{"compound": "half-Heusler TiPdSn", "space_group": "F-43m", "system": "evaluated at temperature T = 300 K", "method": "DFT (r2SCAN)", "median mean free path of heat-carrying phonons [nm]": 95, "median group velocity vg of the heat carriers [km s⁻¹]": 2.5, "τ_median of heat-conducting phonons [ps]": 31}
{"compound": "rock-salt MnO", "system": "evaluated at temperature T = 300 K", "method": "r2SCAN+U", "median mean free path of heat-carrying phonons [nm]": 60, "median group velocity vg of the heat carriers [km s⁻¹]": 3.5, "τ_median of heat-conducting phonons [ps]": 13}